DFT results

According to transition-state theory on ωB97M-V//r2SCAN+rVV10, the reaction O-H* + HfCp(OMe)3 → O-Hf(C5H5)(OMe)2* + MeOH (HfCp(OMe)3 = (cyclopentadienyl)trimethoxohafnium) on a-Al$_{2}$O$_{3}$ (7.2 OH/nm²) (at a gas pressure of 10 Pa, in a 1.11 nm² simulation cell) (remark: r2SCAN+rVV10 missed its lab check on sticking probabilities; a lower path may exist; one patch of a glass that a learned potential made; the slab has a lower form) has a Arrhenius activation energy of the reaction from the adsorbed state (250 °C) of 0.23 eV, a log10 of the rate constant of the reaction from the adsorbed state in s⁻¹ (250 °C) of 9.5, a log10 of the reverse rate constant in s⁻¹ (250 °C) of 11.2 and a log10 of the reaction probability per collision (250 °C) of 0.0.
At the ωB97M-V//ωB97X-D3(BJ) level, gaseous GaMe2(CH2Ph) (name: (benzyl)dimethylgallium) shows a vertical ionization energy of 8.02 eV.
At the r²SCAN level, a tin-on-gallium substitution neighboring an oxygen interstitial in monoclinic Ga$_{2}$O$_{3}$ (charge-state-specific ground-state geometry) (remark: not checked against measurements) shows a lowest principal value of the elastic dipole (positive if it expands the crystal) (charge -1, Fermi level at the valence band top) of 4.1 eV, a middle principal value of the elastic dipole (positive if it expands the crystal) (charge -1, Fermi level at the valence band top) of 20.7 eV and a highest principal value of the elastic dipole (positive if it expands the crystal) (charge -1, Fermi level at the valence band top) of 23.5 eV.
According to BEEF-vdW on rev-vdW-DF2 geometries, an ordered monolayer of the phosphonic acid C4H11O3P (R-PO(OH)2 → RPO3H* + ½ H2, R = butyl) on bare Ru(0001) (3.97 molecules per nm², 1 per cell) (remark: this kind of calculation missed its lab check; such changes were mostly too negative) has a change in work function on coating of -2.32 eV.
According to r²SCAN, a Zn atom (neighbours O at 1.96, 1.99, 2.01 and 2.03 Å; H at 1.79 Å; nearest metal Ga at 3.06 Å; 1.79 Å from the defect) at interstitial H (charge 0; as H on metal; nearest metals Zn at 1.8 Å, Ga at 2.3 Å, Zn at 2.4 Å, Ga at 2.5 Å and Ga at 3.3 Å) in a-InGaZnO$_{4}$ obtained at a quenching rate of 270 K ps⁻¹ (remark: a learned potential made the glass; the structure isn't a minimum in HSE06; this form is never the stable one in HSE06) has a net s spin on the atom (in its PAW sphere) of -0.002 electrons, a net p spin on the atom (in its PAW sphere) of 0.008 electrons and a net d spin on the atom (in its PAW sphere) of 0.055 electrons.
At the optB88-vdW//rev-vdW-DF2 level, splitting of Ti(CH$_{3}$)(NH)Cl$_{3}$* into Ti(NH)Cl$_{3}$* + CH$_{3}$* on the mixed nitrogen/titanium-terminated TiN(100) surface (remark: the same calculation in rev-vdW-DF2 missed its lab check) shows an activation barrier from the adsorbed reactant of 0.97 eV.
According to r²SCAN, Zn-doped Σ9 (221)[1$\bar{1}$0] symmetric tilt grain boundary of fcc Cu (most stable site, solute coverage of 1 atom per 0.77 nm²) has a shortest Zn-Cu distance from the solute of 2.49 Å, a Bader charge of the Zn solute of 0.24 e and a Voronoi volume of the Zn solute of 12.4 Å³.
According to transition-state theory on rev-vdW-DF2//r2SCAN+rVV10 (no better than guessing on published processes), the initial uptake of bis(cyclopentadienyl)dimethylhafnium after the inhibitor aniline (100 Pa; a layer with a one-molecule gap in each cell wherever it stays) on bare W(110) versus amorphous Si3N4 with 4.3 NH2 and 4.3 NH per nm² (precursor at 10 Pa) (remark: this method missed its lab check on sticking probabilities; first steps on ideal surfaces, not a film's selectivity; one patch of a glass that a learned potential made; the limits are for a further step that takes 1 s or no time; the slab has a lower form; this approach missed its lab check on selectivity; uptake on W(110) is rough) has a lower limit of log10 of the uptake rate on W(110) over that on Si3N4 (150 °C) of 2.1, a lower limit of log10 of the uptake rate on W(110) over that on Si3N4 (250 °C) of -0.9, a lower limit of log10 of the uptake rate on W(110) over that on Si3N4 (350 °C) of -2.9, a upper limit of log10 of the uptake rate on W(110) over that on Si3N4 (150 °C) of 9.5, a upper limit of log10 of the uptake rate on W(110) over that on Si3N4 (250 °C) of 9.0 and a upper limit of log10 of the uptake rate on W(110) over that on Si3N4 (350 °C) of 8.7.
According to ωB97X-D3(BJ), a gas-phase ligand-exchange intermediate (reactants NbI$_{5}$ + AlH(CH$_{3}$)$_{2}$, products NbHI$_{4}$ + Al(CH$_{3}$)$_{2}$I) (spin singlet, original and newly formed bonds coexisting) has an entropy at 298 K and 1 bar relative to the separated reactants of -186.0 J/(mol K), a Nb-Al distance (additional bond between the two reactants) of 3.18 Å, a Nb-Al Mayer bond order (additional bond between the two reactants) of 0.21 and a total Hirshfeld charge on the first reactant's atoms of 0.11 e.
According to harmonic transition-state theory on optB88-vdW//rev-vdW-DF2, the reaction Ir(EtCp)(cod)* → Ir(cyclo[C(CHCH3)CHCHCHCH])(cod)* + H* on Ir(111) precovered with 5.0 O per nm² (1.61 nm² cell, cod: 1,5-cyclooctadiene) (remark: the same calculation in rev-vdW-DF2 missed its lab check on clean surfaces' barriers; may be too fast, as any rise to the separated fragments isn't counted) has a log10 of the forward rate constant in s⁻¹ (200 °C) of 3.5, a log10 of the forward rate constant in s⁻¹ (300 °C) of 5.2 and a log10 of the forward rate constant in s⁻¹ (400 °C) of 6.3.
At the RPBE + transition-state theory with r2SCAN vibrations level, RhAl in Pm$\bar{3}$m, no. 221 (0.2 atomic percent excess aluminum) (remark: the same calculation in r2SCAN missed its lab check on diffusion in compounds; a lower path may exist) shows a Arrhenius activation energy at 300 °C of the net-transport (not tracer) diffusivity of whole formula units of 3.46 eV, a log10 of the net-transport (not tracer) diffusivity of whole formula units in cm²/s at 100 °C of -47.8, a log10 of the net-transport (not tracer) diffusivity of whole formula units in cm²/s at 300 °C of -31.5 and a log10 of the net-transport (not tracer) diffusivity of whole formula units in cm²/s at 400 °C of -27.0.
According to transition-state theory on rev-vdW-DF2//r2SCAN+rVV10, the reaction Si-H* + HfCl4 → Si-Cl* + HfHCl3 on Si(100)-(2×1):H with one H per dimer atom (at a gas pressure of 10 Pa, in a 1.18 nm² simulation cell) (remark: this method missed its lab check on sticking probabilities) has a log10 of the net rate per site in s⁻¹, ignoring competing reactions (150 °C) of -9.4, a log10 of the net rate per site in s⁻¹, ignoring competing reactions (250 °C) of -7.6, a log10 of the net rate per site in s⁻¹, ignoring competing reactions (350 °C) of -6.5 and a log10 of the net rate per site in s⁻¹, ignoring competing reactions (450 °C) of -5.6.
At the rev-vdW-DF2 level, Ta(NH2)Cl5 adsorbed on N-terminated ε-TaN(10-11) (remark: some starts fell apart, so it may be short-lived) shows a shortest bond from adsorbate Ta to surface Ta of 3.63 Å, a shortest bond from adsorbate Cl to surface Ta of 2.47 Å, a shortest bond from adsorbate N to surface Ta of 2.31 Å, a longest Ta-Cl bond length within the adsorbate of 2.92 Å, a Ta-N bond length within the adsorbate of 2.10 Å and a N-H bond length within the adsorbate of 1.03 Å.
According to transition-state theory with Eckart tunneling on ωB97M-V//ωB97X-D3(BJ), the gas-phase protolysis AlF3 + H2O2 → Al(OOH)F2 + HF (remark: this method missed its lab check on rates; overstated, as the saddle lies below the reactants; the pair may be trapped as a complex) has a log10 of the reaction probability per collision (100 °C, high-pressure limit) of -4.3, a log10 of the reaction probability per collision (200 °C, high-pressure limit) of -4.0, a log10 of the reaction probability per collision (300 °C, high-pressure limit) of -3.9 and a log10 of the reaction probability per collision (400 °C, high-pressure limit) of -3.9.
At the HSE06-D3(BJ)//r2SCAN+rVV10 level, the reaction O-H* + MoO2Cl2 → O-MoO2Cl* + HCl at a full inhibitor layer of butylphosphonic acid (bound by BuPO3H2 + OH* → PC4H10O3* + H2O; 3.4 per nm²) on amorphous SiO2 with 4.1 OH per nm² (1.45 nm² cell) (remark: not checked against measurements; an unconfirmed saddle; one patch of a glass that a learned potential made; the slab has a lower form) shows a transition-state energy (relative to the separated reactants) of 1.29 eV and an activation barrier (from the adsorbed state) of 2.13 eV.
At the r2SCAN+rVV10 level, Al$_{0.67}$Sc$_{0.33}$N, layered hexagonal, buckling suppressed by constraint, Ti dopant on 18.8% and compensating V$_{cation}$ on 6.25% of cation sites (σ = 0, single SQS configuration, Al$_{20}$Sc$_{16}$Ti$_{9}$N$_{48}$) (remark: not checked against measurements) shows a lattice constant a of 3.470 Å and a lattice constant c of 4.313 Å.
At the r²SCAN level, a Zn atom (bonded to 6 O; to 5 O without the defect; 4.00 Å from the defect) at an O vacancy (charge +2; the missing O was bonded to 2 In and 2 Zn; nearest metals Zn at 1.9 Å, In at 2.2 Å, In at 2.3 Å, Zn at 2.6 Å and Ga at 3.2 Å) in amorphous oxide with a metal composition of In:Ga:Zn = 5:1:6 (remark: not checked against measurements; a learned potential made the glass; without the cell's charged background, about 0.2 eV higher per unit of positive charge; with the core hole its sign may differ) shows an initial-state Zn 1s binding-energy shift (relative to its element's mean in the defect-free film) of -0.29 eV and an initial-state Zn 1s binding-energy shift (relative to the same atom without the defect) of -0.10 eV.
At the rev-vdW-DF2//r2SCAN+rVV10 level, the reaction O-H* + MoO2Br2 → O-MoOBr2(OH)* on amorphous Ta2O5 with 4.7 OH per nm² (1.27 nm² cell) (remark: not checked against measurements; one patch of a glass that a learned potential made; other bonds change too; the slab has a lower form) shows a reaction energy (from the separated reactants to the adsorbed products, with the surface annealed) of -1.36 eV.
According to ωB97M-V//ωB97X-D3(BJ), the gas-phase dissociation IrCp(CO)(N2)⁺ → Ir(CO)(N2)⁺ + Cp (remark: not checked against measurements; far from the other functionals) has a dissociation energy at 0 K of 4.57 eV.
At the LAK on r2SCAN geometries level, a Ga atom (neighbours O at 1.81, 1.86, 1.87 and 1.91 Å; nearest metal Ga at 3.05 Å; 4.68 Å from the defect) at an O vacancy (charge +1; the missing O was bonded to 1 Ga and 3 Zn; nearest metals Ga at 1.8 Å, Zn at 2.1 Å, Zn at 2.7 Å, Ga at 2.8 Å and Zn at 3.1 Å) in Ga-Zn-O in the amorphous phase (Ga:Zn at. ratio 1:1) (remark: not checked against measurements; a learned potential made the glass; the isotropic part lacks core polarization; this form is never the stable one in HSE06) shows an isotropic ⁶⁹Ga hyperfine coupling of 45.6 MHz, a principal ⁶⁹Ga hyperfine value (smallest in size) of 43.0 MHz, a principal ⁶⁹Ga hyperfine value (middle in size) of 43.6 MHz and a principal ⁶⁹Ga hyperfine value (largest in size) of 50.3 MHz.
At the CCSD(T)//PBE0-D3(BJ) level, the gas-phase reaction AlH3(NMe3) → AlH(NMe3) + H2 (remark: not checked against measurements) shows an activation enthalpy at 298 K (one step) of 268.7 kJ/mol.
At the r2SCAN+rVV10 level, the reaction SiH2Cl* + H* → SiH2* + HCl(g) (elimination from an adsorbed fragment; the group's Cl leaves with the other site's H, and its Si atom bonds to that site) at two neighbouring top atoms (C-SiH2Cl and C-H) on otherwise H-covered 4H-SiC(000-1) (0.98 nm² cell) shows a change in the cell's outward dipole (at the transition state, from the surface before the step) of -0.61 e Å and a change in the cell's outward dipole (after the step, with any gaseous product gone, from the surface before the step) of 0.15 e Å.
At the ωB97M-V//r2SCAN+rVV10 level, the reaction Mo(CO)6 → Mo(CO)5* + CO at a full inhibitor layer of hexafluoroacetylacetone (enol) (bound by Hhfac + NH2* → C5HO2F6* + NH3; 1.7 per nm²) on amorphous Si$_{3}$N$_{4}$ with surface densities of 4.3 NH$_{2}$ and 4.3 NH per nm² (surface cell area 1.16 nm²) (remark: not checked against measurements; its edge-sharing tetrahedra may be unusually reactive; one patch of a glass that a learned potential made; the slab has a lower form) shows a transition-state energy (relative to the separated reactants) of 1.53 eV, an activation barrier (from the adsorbed state) of 2.02 eV, a shift of the transition-state energy by the inhibitor (inhibited less uninhibited surface, each at its best site) of 0.96 eV, a reaction energy (from the separated reactants to the adsorbed products) of 1.29 eV and a reaction energy (from the separated reactants to the separated products) of 1.00 eV.
At the ωB97M-V//ωB97X-D3(BJ) level, the gas-phase dissociative electron attachment e⁻ + SnFBr2 → SnFBr + Br⁻ (remark: not checked against measurements) shows a thermochemical threshold energy at 0 K of -2.02 eV.